Computed values

## Ba2LaInSe5 (barium lanthanum indium selenide) [Cmc2_1, no. 36]
r2SCAN+rVV10 results
B0: 38 GPa

## Sr8Cr7O32Se [P1, no. 1]
DFT (r2SCAN) results
B0: 61 GPa

## ZnAg2GeTe3S [Cm, no. 8]
r2SCAN+rVV10 results
B0: 51 GPa

## CdAg2SiTe4 [I-4, no. 82]
r2SCAN+rVV10 results
B0: 47 GPa

## Li2Ni3Sb2 (lithium nickel antimonide) [R3m, no. 160]
r2SCAN+rVV10 results
B0: 103 GPa

## LiNi2O4 (lithium nickel oxide) [Imma, no. 74]
r2SCAN+U+rVV10 results
B0: 152 GPa

## AlPO4 (aluminum phosphate) [P2_1, no. 4]
DFT (r2SCAN) results
B0: 17 GPa
measured: AlPO4 (α-quartz type, P3121): bulk modulus = 29.3 GPa (298 K, adiabatic, Hill average from single-crystal constants, ultrasonic pulse)

## Gd-Mg-Au compound GdMg2Au [Cmcm, no. 63]
DFT (r2SCAN) results
B0: 62 GPa

## Gd-Zn compound Gd6Zn23 [Fm-3m, no. 225]
r2SCAN+rVV10 results
B0: 85 GPa

## Fe-Ni compound Fe3Ni4 [I4/mmm, no. 139]
DFT (r2SCAN) results
B0: 195 GPa

## ZnSc3N2 (zinc scandium nitride) [P6_3/mmc, no. 194]
DFT (r2SCAN) results
B0: 125 GPa

## Pb4Sn11MoTe16 (lead tin molybdenum telluride) [I4/mmm, no. 139]
r2SCAN+rVV10 results
B0: 39 GPa